zinc-blende GaP (F-43m), (110) surface, 9.7 Å film by HSE06 hybrid DFT => calculated electronic band gap 1.69 eV; vs experimental value: bulk GaP (sphalerite, F-43m): band gap = 2.24 eV (298 K)
Sn4Pb2Se3Te3 (P2/m) by GGA-PBEsol => calculated electronic band gap 0.00 eV
In2SeS (P-3m1), sheet, 2 layers by HSEsol => calculated electronic band gap 2.00 eV
CaCdZn2Br8 (P-1) by HSE06 hybrid DFT => calculated electronic band gap 4.15 eV
AlGaMgO4 (aluminum gallium magnesium oxide) (R3m), (11-20) surface plane, d_slab = 6.3 Å by GGA-PBE => calculated electronic band gap 2.46 eV
Sc3AlN4 (scandium aluminum nitride) (R-3m) by HSE06 hybrid DFT => calculated electronic band gap 1.25 eV
cubic perovskite SnSrO3 by PBE0 => calculated electronic band gap 3.40 eV; vs experimental value: SnSrO3 (Pnma): band gap = 4.0 eV (approximate value)
In5GaSe6 (indium gallium selenide), 2D sheet by PBE0@PBE => calculated electronic band gap 3.10 eV
Sn2Hf2S3Se5 (Cm), 2D sheet, 2 ML by r2SCAN+D3(BJ) => calculated electronic band gap 1.12 eV
AsPTe3 (C2/m), 2D sheet, 3 ML by r2SCAN meta-GGA => calculated electronic band gap 0.43 eV
Ag-Cd compound AgCd (Pm-3m) by r2SCAN meta-GGA => calculated electronic band gap 0.00 eV; vs experimental value: band gap = 0 eV (metallic, no gap)
(001) In surface (Fm-3m), d_slab = 9.2 Å by r2SCAN+D4 => calculated electronic band gap 0.00 eV; vs experimental value: bulk In (I4/mmm): band gap = 0 eV (a metal, no gap)
(100) Mo2Ti2CN3 surface (Imm2), d_slab = 5.7 Å by DFT-LDA => calculated electronic band gap 0.00 eV
Y2Zr2O7 (Fd-3m) by PW91 => calculated electronic band gap 2.85 eV
Co (Fm-3m), (111) surface, 10.1 Å film by GGA-PBE => calculated electronic band gap 0.00 eV; vs experimental value: bulk Co (A1, Fm-3m): band gap = 0 eV (metallic, no gap)
Cu (Fm-3m), (001) surface, 5.5 Å film by GGA-PBE => calculated electronic band gap 0.00 eV; vs experimental value: bulk Cu (Fm-3m): band gap = 0 eV (a metal, no gap)